At the PBE0@PBE level, ordered MoSSe0.25Te0.75 (Pm) ((001)-plane biaxial strain: +1%) shows a theoretical direct band gap of 2.188 eV.
At the r2SCAN+D3(BJ) level, HfSnSSe3 (P3m1) (+1% biaxial strain in the (0001) plane) shows an electron band mass of 0.42 m₀.
At the rSCAN level, NiTaGeSi (Pm) shows a theoretical E_gap of 0.0 eV.
According to GGA-PBEsol, MgSnO2 (P21/m) ((001)-plane biaxial strain: -0.5%) has a directionally averaged hole effective mass (harmonic mean) of 1.157 m₀, a strain energy Es of 0.242 meV per atom and an average in-plane stress (σxx + σyy)/2 (tensile > 0) of -0.283 GPa.
At the WC level, KLaHf2Se6 (P4/mmm) (remark: doubtful: it includes the strain energy of another functional's geometry) shows a formation energy of -1.4 eV/atom.
According to PBE+D3(BJ), ordered SnS0.5Se1.5 (P-3m1) (P-3m1 chemical order, 25% hetero-pairs) has a crystal density of 5.678 g cm⁻³, a mean nearest-neighbor separation of 2.683 Å, a lattice parameter a of 3.793 Å and a lattice parameter c of 23.78 Å.
At the GGA-PBEsol level, ordered SrHf0.5Ti0.5O3 (C2/m) (same cell size and shape as Sr2HfSnO6) (remark: doubtful) shows an electron band mass of 0.75 m₀.
At the HSE06@PBE level, BaCdAsF (P4/nmm) shows a theoretical direct band gap of 1.639 eV.